Simulation summary

Crystal, Symmetry, Case, Functional, Remark, Result
KCdCO3F, "P-6c2, hexagonal", "neutral Cd vacancy (VCd), cell size N_atoms = 42", hybrid DFT (HSE06), doubtful, net magnetic moment of the simulation cell (spin only) 2 Bohr magnetons
MgHg4SeTe4, "Imm2, orthorhombic", "neutral antisite Se on the Hg sublattice (SeHg) (site 1 of 4), 30-atom cell, μi = μi(pure element)", DFT (LDA), doubtful: it includes the strain energy of another functional's geometry, formation energy 1.77 eV
Au15AgIn4, "P4/mmm, tetragonal", -, DFT (r2SCAN), -, unit-cell edge length a 4.193 Å; unit cell dimension c 20.71 Å
Ag2AsSe3, "Imm2, orthorhombic", "(100) face, 9.1 Å thick film", DFT (r2SCAN), -, CBM depth below vacuum 4.75 eV
Al6C3N2, "R-3m, rhombohedral", "S dopant on a C site (SC) (6-fold site), 1-in-12 replacement", hybrid DFT (HSE06), doubtful, net magnetic moment of the simulation cell (spin only) 0.000 Bohr magnetons
TaFePt2, "I4/mmm, tetragonal", "(100) face, 7.7 Å thick film", hybrid DFT (HSE06), -, DOS near EF (about ±0.2 eV) 0.491 states/eV per atom; spin polarization near EF -22.68 %; maximum site-projected spin moment 3.557 Bohr magnetons
Ba6Sr8Ni, R-3, -, DFT (r2SCAN), -, cell volume per atom 56.5 Å³/atom
CuAlSTe, "Cc, monoclinic", -, hybrid DFT (HSE06), -, theoretical band gap Eg 2.50 eV
Ti4IrCo, "P4/mmm, tetragonal", "(101) face, 11.5 Å thick film", DFT (r2SCAN), -, vacuum work function 3.19 eV
Sc4Co3Zn, "P4/mmm, tetragonal", "In dopant on a Zn site (InZn), 1-in-4 replacement", DFT (r2SCAN), -, unit-cell edge length a 3.184 Å; unit cell dimension c 13.08 Å; mean distance between the dopant and its 14 nearest neighbours 3.085 Å; change in cell volume per atom 1.649 %
MgYSn2, "I4/mmm, tetragonal", -, hybrid DFT (HSE06), -, DOS near EF (about ±0.2 eV) 0.343 states/eV per atom; mean Fermi speed 7.710 10⁵ m/s
Ti4CoZn3, "P4/mmm, tetragonal", -, PET-OMat-S (machine-learned potential), -, incompressibility 120 GPa